At the LAK on r²SCAN geometries level, a Zn atom (bonded to 4 O; 2.97 Å from the defect) at an O vacancy (charge 0; the missing O was bonded to 2 In and 1 Ga; nearest metals In at 1.5 Å, Ga at 1.9 Å, Zn at 3.0 Å, In at 3.1 Å and Ga at 3.4 Å) in low-density a-InGaZnO4 (ρ = 4.75 g/cm³) (remark: such values missed their lab check; a learned potential made the glass; includes a lasting rearrangement of the glass) shows a C_Q(⁶⁷Zn) of 21.5 MHz. At the HSE06-D3(BJ)//r²SCAN+rVV10 level, the reaction Sn-O-H* + Hf(NMe2)4 → Sn-O-Hf(NMe2)3* + HNMe2 (next cycle's ligand exchange; following O-H* + SnCl4 → O-SnCl3* + HCl and then O-SnCl3* + H2O → O-SnCl2(OH)* + HCl and then O-SnCl2(OH)* + H2O → O-SnCl(OH)2* + HCl and then O-SnCl(OH)2* + H2O → O-Sn(OH)3* + HCl; the grafted Sn is bonded to one O and one OH of the surface) on low-cristobalite SiO2(101) with 4.9 single silanol groups per square nanometre (1.63 nm² cell) (remark: not checked against measurements; other bonds change too) shows a reaction energy ΔE, separated reactants → separated products of -1.53 eV, an energy of reaction from isolated reactants to adsorbed products, before any product desorbs of -3.04 eV and a ΔE_des of the gaseous product of 1.51 eV.